First-principles data

According to r²SCAN+rVV10, a freestanding Hf$_{0.5}$Zr$_{0.5}$O$_2$ membrane with ($\bar{1}$11) faces and 2 cation layers, derived from the monoclinic P21/c polymorph (hafnium planes alternating with zirconium planes, each surface having 4 oxygen atom(s) per 44 Å² cell replaced with 2 fluorine atoms apiece) (remark: not checked against measurements; it may have no barrier to the lower form; only metastable) has a mean cation–O bond length for 3-coordinate O on the lower-vacuum-level side of 2.11 Å, an average QTAIM atomic charge of O coordinated to 3 cations at the surface with the lower vacuum level of -1.30 e, a mean cation–O bond length for 4-coordinate O on the lower-vacuum-level side of 2.19 Å and an average QTAIM atomic charge of O coordinated to 4 cations at the surface with the lower vacuum level of -1.33 e.
At the r²SCAN+rVV10 level, a t-HfO$_2$ (001) slab in vacuum (P42/nmc, 6 cation layers) (top and bottom surfaces each with 2 additional O bonded as peroxide per 25 Å² in-plane cell, indices in the 3.6 × 3.6 × 5.2 Å basis) (remark: not checked against measurements; it may have no barrier to the lower form; only metastable) shows a mean M–(μ_3-O) bond distance on the face with the higher vacuum energy level of 2.10 Å, a mean atoms-in-molecules (AIM) charge per O atom bonded to 3 cations at the face whose vacuum level lies higher of -1.32 e, a mean M–(μ_4-O) bond distance on the face with the higher vacuum energy level of 2.23 Å, a mean atoms-in-molecules (AIM) charge per O atom bonded to 4 cations at the face whose vacuum level lies higher of -1.33 e, a mean bond length of peroxide O bound to 1 cation (at the face with the higher vacuum level) of 2.01 Å and a mean Bader charge of peroxide O bound to 1 cation (at the face with the higher vacuum level) of -0.48 e.
At the r²SCAN+rVV10 level, a free-standing (011) slab of polar orthorhombic (Pca21) ZrO$_2$ with 8 cation layers (c as the polar axis, O exchanged for F on the negative surface and F⁻ adsorbed on the positive surface, 3 of each per 1×2 cell of area 76 Å²) (remark: not checked against measurements; it may have no barrier to the lower form; only metastable) shows a mean bond distance from O to its 3 nearest-neighbor cations at the surface the polarization points toward of 2.12 Å and an average Bader charge of 3-fold coordinated O on the positive polar surface of -1.29 e.
According to r²SCAN+rVV10, a free-standing (10-10) film of 6 cation layers cut from wurtzite (P63mc) ZnO (at +2% biaxial strain, bare) (remark: not checked against measurements) has an average surface M–O_3c bond length of 1.89 Å, a mean net Bader charge of surface O coordinated to 3 metal atoms of -1.23 e, an average surface M–O_4c bond length of 1.97 Å and a mean net Bader charge of surface O coordinated to 4 metal atoms of -1.25 e.
At the r²SCAN+rVV10 level, a free-standing (0001) film of 8 cation layers cut from α (corundum, R-3c) Al2O3 (indexed on a 4.8 × 4.8 × 13.0 Å cell, with 3 H2O taken up on each face per 20 Å² cell) (remark: not checked against measurements) shows an average surface M–O_3c bond length of 1.85 Å, a mean net Bader charge of surface O coordinated to 3 metal atoms of -1.63 e, an average bond length d$_{avg}$ between surface OH and its 1 coordinating cation of 1.93 Å, an average Bader charge on surface OH species coordinated to 1 metal atom of -0.78 e, an average M–OH bond length for surface OH coordinated to 3 cations of 1.96 Å and a mean Bader charge of surface μ_3-OH of -0.88 e.
According to r²SCAN+rVV10, a β-Ga$_2$O$_3$ film (C2/m phase, (001) orientation, free-standing, 6 cation layers) (indices based on a 12.2 × 3.0 × 5.8 Å unit cell, 2×1 supercell, coverage of 2 H$_2$O per 37 Å² on each side) (remark: not checked against measurements) has an average surface M–O_3c bond length of 1.86 Å, a mean net Bader charge of surface O coordinated to 3 metal atoms of -1.29 e, an average surface M–O_4c bond length of 2.01 Å, a mean net Bader charge of surface O coordinated to 4 metal atoms of -1.32 e, an average bond length d$_{avg}$ between surface OH and its 1 coordinating cation of 1.83 Å and an average Bader charge on surface OH species coordinated to 1 metal atom of -0.66 e.
According to r²SCAN+rVV10, a free-standing (01-11) film of 6 cation layers cut from hexagonal (P-3m1) La2O3 (planes indexed in a 3.9 × 3.9 × 6.1 Å lattice, strained by -2% along both in-plane axes, bare surfaces) (remark: not checked against measurements) has an average surface M–O_3c bond length of 2.33 Å, a mean net Bader charge of surface O coordinated to 3 metal atoms of -1.36 e, an average surface M–O_4c bond length of 2.34 Å, a mean net Bader charge of surface O coordinated to 4 metal atoms of -1.34 e, an average surface M–O_5c bond length of 2.66 Å and a mean net Bader charge of surface O coordinated to 5 metal atoms of -1.44 e.
At the r²SCAN+rVV10 level, a free-standing fluorite (Fm-3m) CeO$_2$(110) slab with 7 cation layers (clean surface) (remark: not checked against measurements) shows an average surface M–O_3c bond length of 2.31 Å.